First-principles data

When one added water molecule (whole or as two hydroxyls) in amorphous In-Zn oxide (In:Zn = 1:3) (at a site beside a void where it rests at charge 0 as two hydroxyls, with O bonded to Zn at 2.05 Å, Zn at 2.10 Å, In at 2.15 Å, and O bonded to Zn at 2.04 Å, Zn at 2.08 Å, Zn at 2.10 Å, Fermi level at the conduction band minimum, against water vapour) is calculated with HSE06 hybrid DFT (remark: a learned potential made the glass; not checked against measurements, and a related check on crystals missed; without dispersion; one site in one model), the energy of formation for charge state 0 is -0.59 eV.
We ran HSE06 hybrid DFT on a complex of substitutional Mg on the Al site and H at an interstitial site (Mg_Al–H_i) in alpha-Al2O3 (charge +1, spin 1/2, about C1 symmetry, nucleus: Al with 6 O at 1.84 to 2.05 Å, 1.99 Å from the atom with the most spin) (remark: this charge is never the stable one; the isotropic part lacks core polarization) and found that its smallest-magnitude principal value of the ²⁷Al hyperfine tensor is -10.9 MHz, its principal ²⁷Al hyperfine coupling of second-largest magnitude is -13.6 MHz and its aluminum-27 A-tensor principal value with the largest magnitude is -13.8 MHz.
When an O atom (bonded to 3 In; 3.39 Å from the defect) at an O vacancy (charge 0; the missing O was bonded to 3 In and 1 Zn; nearest metals In at 1.5 Å, In at 2.0 Å, Zn at 2.8 Å, In at 2.8 Å and In at 3.3 Å) in low-density amorphous structure of InGaZnO4 at 5.24 grams per cubic centimetre is calculated with r2SCAN meta-GGA (remark: not checked against measurements; a learned potential made the glass; with the core hole its sign may differ), the initial-state ΔBE(O 1s) vs. the O mean in the defect-free film is -0.27 eV and the change in the atom's initial-state O 1s binding energy on introducing the defect is -0.21 eV.
When Cu6Ca2P5 (I4/mmm) (r2SCAN structure) is calculated with LAK + Boltzmann transport with a constant mean free path (remark: the same calculation in r2SCAN missed its lab check), the ordinary Hall coefficient R0 at 295 K in a weak field parallel to a (negative for electron-like carriers) is 15.8 ×10⁻¹⁰ m³/C, the 295 K low-field ordinary Hall coefficient (B along c, electrons negative, holes positive) is 7.37 ×10⁻¹⁰ m³/C and the orientationally averaged weak-field ordinary Hall coefficient at 295 K is 13.0 ×10⁻¹⁰ m³/C.